* rutile TiO2 supercell (8 formula units) with 2 Sc substituting for Ti and 2 F for O, lowest-energy ordering found, stress-free lattice, symmetry P1, ideal rutile axes chosen so that a ≤ b, single domain, mechanically clamped response at 0 K: GGA-PBEsol (remark: the same calculation in r2SCAN+rVV10 missed its lab check; the cell is polar, so this may be a frozen ferroelectric's response; undoped rutile TiO2 comes out much too soft) isotropic average of the static dielectric tensor 65.8, static dielectric tensor component εaa 75.8, static dielectric constant along b 71.7, εc(0) 49.9
* rutile TiO2 with 2 Al for Ti and 1 O vacancy in 16 formula units, lowest arrangement found, (101) film strained 50% of the way to the lattice of SnO2, space group P1, the ideal rutile cell's axes, single domain at 0 K and fixed strain: LDA (remark: the same calculation in r2SCAN+rVV10 missed its lab check; the rutile cell can't hold a distortion that may lower it; for one orientation of the dopants; the cell is polar, so this may be a frozen ferroelectric's response; undoped rutile TiO2 comes out much too soft) isotropic average of the static dielectric tensor 106, static out-of-plane permittivity 134, static dielectric tensor component εaa 81.5, static dielectric constant along b 86.1, εc(0) 152
* polar Pca2₁ ZrO2 with cation-site La and anion-site H fractions of 6.25% and 3.12% respectively, fully relaxed, single Zr30La2O62H2 SQS: r2SCAN+rVV10 mean static dielectric constant at fixed strain 25.2, static dielectric tensor component ε11 at fixed strain, with 1 along the long axis a 21.5, εb at fixed strain (static) 26.6, εcc(0) at fixed strain, c being the polar axis 27.5
* tetragonal P42/nmc phase of HfO2 with Al (6.25% of cation sites) and Sc (6.25% of cation sites), charge-balanced by vacancies on 3.12% of the O sublattice, fully relaxed, single Hf28Al2Sc2O62 SQS: r2SCAN+rVV10 (remark: this method missed its lab check; the tetragonal cell is distorted, and is tetragonal only on average) mean static dielectric constant at fixed strain 26.8, lowest principal clamped static permittivity ε^S 21.2, second-largest principal static permittivity at constant strain 26.4, greatest principal value of the static relative permittivity tensor at zero strain change 32.7
* monoclinic (P21/c) ZrO2 with La on 3.12% of the cation sites, Ga on 3.12% of the cation sites and compensating vacancies on 1.56% of the O sites, stress-free, one quasi-random Zr30LaGaO63 cell: HSE06 mean static dielectric constant at fixed strain 20.0, lowest principal clamped static permittivity ε^S 17.3, second-largest principal static permittivity at constant strain 20.8, greatest principal value of the static relative permittivity tensor at zero strain change 22.0
* Zn-doped polar orthorhombic Hf0.5Zr0.5O2 (Pca2₁) with Zn on 6.25% of cation sites and charge-compensating vacancies on 3.12% of O sites, fully relaxed, single Hf15Zr15Zn2O62 SQS: GGA-PBEsol mean static dielectric constant at fixed strain 24.6, static dielectric tensor component ε11 at fixed strain, with 1 along the long axis a 21.4, εb at fixed strain (static) 25.7, εcc(0) at fixed strain, c being the polar axis 26.8
* rutile-phase TiO2, monodomain C2/m phase in a (111) film, in-plane lattice taken 25% of the way from unstrained to that of RhO2, ideal rutile axes a ≤ b, fixed cell at 0 K: r2SCAN+rVV10 with PBEsol's Born charges and ε∞ (remark: this method missed its lab check; its symmetry isn't settled; undoped rutile TiO2 comes out much too soft) isotropic average of the static dielectric tensor 297, static out-of-plane permittivity 352, static dielectric tensor component εaa 243, static dielectric constant along b 243, εc(0) 405
* Sc-doped polar orthorhombic HfO2 (Pca2₁) with Sc on 12.5% of cation sites and charge-compensating vacancies on 3.12% of O sites, (001) thin film under -2% biaxial strain, one quasirandom Hf28Sc4O62 supercell: r²SCAN (remark: not checked against measurements) mean static dielectric constant at fixed strain 20.6, through-thickness static dielectric constant at fixed strain 23.5, average ion-clamped dielectric constant ε∞ 4.66, static dielectric tensor component ε11 at fixed strain, with 1 along the long axis a 18.2, εb at fixed strain (static) 20.2, εcc(0) at fixed strain, c being the polar axis 23.5
* P21/c ZrO2, polar-phase (001) in-plane lattice, ε∥ = -1%, this phase in its lowest-energy epitaxial orientation: r²SCAN (remark: not checked against measurements) mean static dielectric constant at fixed strain 19.6, clamped static out-of-plane κ for the long axis along the film normal and the 2-fold axis in the film plane 16.4, average ion-clamped dielectric constant ε∞ 4.89, lowest principal clamped static permittivity ε^S 16.1, second-largest principal static permittivity at constant strain 21.0, greatest principal value of the static relative permittivity tensor at zero strain change 21.7
* tetragonal P42/nmc ZrO2 co-doped with La on 3.12% of cation sites and F on 1.56% of anion sites, fully relaxed, single Zr31LaO63F SQS: LDA (remark: the same calculation in r2SCAN+rVV10 missed its lab check) mean static dielectric constant at fixed strain 41.0, lowest principal clamped static permittivity ε^S 21.1, second-largest principal static permittivity at constant strain 50.0, greatest principal value of the static relative permittivity tensor at zero strain change 51.8
* Sc-doped polar orthorhombic ZrO2 (Pca2₁) with Sc on 6.25% of cation sites and charge-compensating vacancies on 1.56% of O sites, (001) thin film under -2% biaxial strain, one quasirandom Zr30Sc2O63 supercell: LDA (remark: not checked against measurements) mean static dielectric constant at fixed strain 23.6, through-thickness static dielectric constant at fixed strain 27.0, average ion-clamped dielectric constant ε∞ 5.45, static dielectric tensor component ε11 at fixed strain, with 1 along the long axis a 19.8, εb at fixed strain (static) 24.1, εcc(0) at fixed strain, c being the polar axis 27.0
* Gd-doped polar orthorhombic HfO2 (Pca2₁) with Gd on 6.25% of cation sites and charge-compensating vacancies on 1.56% of O sites, (111) thin film under +1% biaxial strain, one quasirandom Hf30Gd2O63 supercell: r2SCAN+rVV10 (remark: not checked against measurements) mean static dielectric constant at fixed strain 22.4, through-thickness static dielectric constant at fixed strain 21.4, average ion-clamped dielectric constant ε∞ 4.68, static dielectric tensor component ε11 at fixed strain, with 1 along the long axis a 19.5, εb at fixed strain (static) 23.7, εcc(0) at fixed strain, c being the polar axis 23.9
* Al–Si co-doped polar o-phase Hf0.5Zr0.5O2 (Pca2_1) with Al on 12.5% and Si on 6.25% of cation sites, compensated by vacancies on 3.12% of O sites, fully relaxed, single Hf13Zr13Al4Si2O62 SQS: GGA-PBEsol mean static dielectric constant at fixed strain 26.2, static dielectric tensor component ε11 at fixed strain, with 1 along the long axis a 21.6, εb at fixed strain (static) 26.8, εcc(0) at fixed strain, c being the polar axis 30.3
* cation-codoped polar orthorhombic HfO2 containing Lu (6.25% of cation sites) and Nb (6.25% of cation sites), fully relaxed, single Hf28Lu2Nb2O64 SQS: r²SCAN mean static dielectric constant at fixed strain 22.7, static dielectric tensor component ε11 at fixed strain, with 1 along the long axis a 20.0, εb at fixed strain (static) 24.9, εcc(0) at fixed strain, c being the polar axis 23.1
* O-deficient, Nd-doped monoclinic Hf0.5Zr0.5O2 (P21/c), 12.5% of cation sites holding Nd and 3.12% of O sites empty for charge neutrality, fully relaxed, single Hf14Zr14Nd4O62 SQS: GGA-PBEsol mean static dielectric constant at fixed strain 19.8, lowest principal clamped static permittivity ε^S 16.9, second-largest principal static permittivity at constant strain 20.3, greatest principal value of the static relative permittivity tensor at zero strain change 22.1
* monoclinic (P21/c) Hf0.5Zr0.5O2 with V on 6.25% of the cation sites and N on 3.12% of the anion sites, stress-free, one quasi-random Hf15Zr15V2O62N2 cell: HSE06 mean static dielectric constant at fixed strain 19.0, lowest principal clamped static permittivity ε^S 16.6, second-largest principal static permittivity at constant strain 20.1, greatest principal value of the static relative permittivity tensor at zero strain change 20.3
* polar orthorhombic (Pca21) HfO2 with La on 6.25% of the cation sites and Ta on 6.25% of the cation sites, (001) film at -2% biaxial strain, one quasi-random Hf28La2Ta2O64 cell: GGA-PBEsol (remark: not checked against measurements) mean static dielectric constant at fixed strain 22.7, through-thickness static dielectric constant at fixed strain 23.6, average ion-clamped dielectric constant ε∞ 5.22, static dielectric tensor component ε11 at fixed strain, with 1 along the long axis a 19.9, εb at fixed strain (static) 24.5, εcc(0) at fixed strain, c being the polar axis 23.6
* perovskite polymorph of SrTiO3, (110) film clamped to the lattice of SrNbO3, space group Cc, pseudocubic axes a ≤ b, single domain at 0 K and fixed strain: GGA-PBEsol (remark: the same calculation in r2SCAN+rVV10 missed its lab check; the cell is polar, so this may be a frozen ferroelectric's response; omits the quantum motion that keeps real SrTiO3 non-polar) isotropic average of the static dielectric tensor 73.6, static out-of-plane permittivity 72.7, static dielectric tensor component εaa 80.3, static dielectric constant along b 80.3, εc(0) 60.4
* Pb-substituted anatase TiO2 with 1 Pb on the Ti sublattice and 1 vacancy on the O sublattice per 12 f.u., most stable configuration found, cell and ions fully relaxed, P1 symmetry, ideal anatase axes (a ≤ b), single-domain response at fixed strain, T = 0 K: GGA-PBEsol (remark: the same calculation in r2SCAN+rVV10 missed its lab check; the anatase cell is partly reconstructed) isotropic average of the static dielectric tensor 38.0, static dielectric tensor component εaa 38.7, static dielectric constant along b 47.2, εc(0) 28.1
* tetragonal (P42/nmc) phase of Hf0.5Zr0.5O2 doped with Y on 12.5% of cation sites, with 3.12% of the O sites vacant for charge compensation, coherent with the (111) plane of the polar phase at 0% biaxial strain, in its own most stable orientation, one SQS supercell (Hf14Zr14Y4O62): r²SCAN (remark: the same calculation in r2SCAN+rVV10 missed its lab check; the tetragonal cell is distorted, and is tetragonal only on average) mean static dielectric constant at fixed strain 27.8, zero-frequency out-of-plane permittivity, strain-clamped, with the fourfold axis roughly 55° from the film normal 27.0, lowest principal clamped static permittivity ε^S 26.7, second-largest principal static permittivity at constant strain 27.0, greatest principal value of the static relative permittivity tensor at zero strain change 29.7
* zinc and tungsten co-doped ZrO2, monoclinic P21/c polymorph, 3.12% and 3.12% of cation sites respectively, fully relaxed, single Zr30ZnWO64 SQS: r2SCAN+rVV10 mean static dielectric constant at fixed strain 20.6, lowest principal clamped static permittivity ε^S 16.8, second-largest principal static permittivity at constant strain 21.7, greatest principal value of the static relative permittivity tensor at zero strain change 23.3
* tetragonal (P42/nmc) Hf0.25Zr0.75O2 with Y on 12.5% of the cation sites and compensating vacancies on 3.12% of the O sites, stress-free, one quasi-random Zr21Hf7Y4O62 cell: LDA (remark: the same calculation in r2SCAN+rVV10 missed its lab check) mean static dielectric constant at fixed strain 32.6, lowest principal clamped static permittivity ε^S 27.0, second-largest principal static permittivity at constant strain 34.3, greatest principal value of the static relative permittivity tensor at zero strain change 36.4
* tetragonal (P42/nmc) HfO2 with Be on 3.12% of the cation sites and compensating vacancies on 1.56% of the O sites, clamped to the polar phase's (001) plane at -2% biaxial strain, in its own lowest orientation, one quasi-random Hf31BeO63 cell: GGA-PBEsol (remark: the same calculation in r2SCAN+rVV10 missed its lab check; the tetragonal cell is distorted, and is tetragonal only on average) mean static dielectric constant at fixed strain 31.9, static ε^S33 in the film frame, with the fourfold axis in the film plane 38.0, lowest principal clamped static permittivity ε^S 19.3, second-largest principal static permittivity at constant strain 35.1, greatest principal value of the static relative permittivity tensor at zero strain change 41.3
* SrTiO3 perovskite (2 Nb_Ti + 1 Sr vacancy per 8 f.u.), 0 K clamped monodomain response, lowest-energy atomic arrangement found, zero-stress geometry in P2, axes apc ≤ bpc ≤ cpc: GGA-PBEsol (remark: the same calculation in r2SCAN+rVV10 missed its lab check; a very soft mode makes the permittivity uncertain along one axis; the cell is polar, so this may be a frozen ferroelectric's response; omits the quantum motion that keeps real SrTiO3 non-polar) isotropic average of the static dielectric tensor 330, static dielectric tensor component εaa 440, static dielectric constant along b 475, εc(0) 76.8
* Ca-doped polar orthorhombic Hf0.5Zr0.5O2 (Pca2₁) with Ca on 3.12% of cation sites and charge-compensating vacancies on 1.56% of O sites, (111) thin film under +1% biaxial strain, one quasirandom Zr16Hf15CaO63 supercell: r²SCAN (remark: not checked against measurements) mean static dielectric constant at fixed strain 24.9, through-thickness static dielectric constant at fixed strain 24.4, average ion-clamped dielectric constant ε∞ 4.81, static dielectric tensor component ε11 at fixed strain, with 1 along the long axis a 21.2, εb at fixed strain (static) 26.6, εcc(0) at fixed strain, c being the polar axis 26.9
* P21/c Hf0.5Zr0.5O2, coherent with the (001) plane of the polar phase at +3% biaxial strain, in its own most stable orientation, one SQS supercell (Hf16Zr16O64): r²SCAN (remark: not checked against measurements) mean static dielectric constant at fixed strain 19.3, static relative permittivity perpendicular to the film, strain fixed, long and twofold axes in-plane 21.3, average ion-clamped dielectric constant ε∞ 4.69, lowest principal clamped static permittivity ε^S 16.4, second-largest principal static permittivity at constant strain 20.1, greatest principal value of the static relative permittivity tensor at zero strain change 21.4
* monoclinic (P21/c) Hf0.5Zr0.5O2 with In on 18.8% of the cation sites and compensating vacancies on 4.69% of the O sites, stress-free, one quasi-random Hf13Zr13In6O61 cell: GGA-PBEsol mean static dielectric constant at fixed strain 18.1, lowest principal clamped static permittivity ε^S 15.5, second-largest principal static permittivity at constant strain 18.7, greatest principal value of the static relative permittivity tensor at zero strain change 20.0
* monoclinic (P21/c) ZrO2 with Se on 1.56% of the anion sites, no external stress, supercell composition Zr32O63Se: LDA mean static dielectric constant at fixed strain 20.5, lowest principal clamped static permittivity ε^S 16.6, second-largest principal static permittivity at constant strain 21.2, greatest principal value of the static relative permittivity tensor at zero strain change 23.6
* Mo-doped t-Hf0.5Zr0.5O2 (P42/nmc) with 12.5% of cation sites substituted and 6.25% of cation sites vacant for charge compensation, fully relaxed, single Zr14Hf12Mo4O64 SQS: HSE06 (remark: the same calculation in r2SCAN+rVV10 missed its lab check; the tetragonal cell is distorted, and is tetragonal only on average) mean static dielectric constant at fixed strain 30.8, lowest principal clamped static permittivity ε^S 23.1, second-largest principal static permittivity at constant strain 33.9, greatest principal value of the static relative permittivity tensor at zero strain change 35.5
* polar Pca2₁ phase of ZrO2 with 6.25 cat.% Y and compensating vacancies on 1.56% of O sites, the Y filling adjacent cation planes perpendicular to b in turn, no external stress, supercell composition Zr30Y2O63: LDA mean static dielectric constant at fixed strain 25.5, average ion-clamped dielectric constant ε∞ 5.40, static dielectric tensor component ε11 at fixed strain, with 1 along the long axis a 21.2, εb at fixed strain (static) 26.4, εcc(0) at fixed strain, c being the polar axis 29.0
* Y–Si co-doped polar o-phase HfO2 (Pca2_1) with Y on 12.5% and Si on 6.25% of cation sites, compensated by vacancies on 3.12% of O sites, fully relaxed, single Hf26Y4Si2O62 SQS: r²SCAN (remark: the polar phase is strongly distorted) mean static dielectric constant at fixed strain 30.9, static dielectric tensor component ε11 at fixed strain, with 1 along the long axis a 20.2, εb at fixed strain (static) 27.3, εcc(0) at fixed strain, c being the polar axis 45.2
* perovskite SrZrO3, (110) film at 0% biaxial strain, space group P-1, pseudocubic axes a ≤ b, single domain at 0 K and fixed strain: r2SCAN+rVV10 with PBEsol's Born charges and ε∞ (remark: not checked against measurements) isotropic average of the static dielectric tensor 34.5, static out-of-plane permittivity 35.1, static dielectric tensor component εaa 36.4, static dielectric constant along b 33.9, εc(0) 33.2